DFT results

- CaIrP [Pmc21]: hybrid DFT (HSE06) density of states within about 0.4 eV of the Fermi energy 0.435 states/eV per atom